We ran LDA on Ti2CSb in P63/mmc and found that its density of states within about 0.2 eV of the Fermi energy is 0.697 states/eV per atom.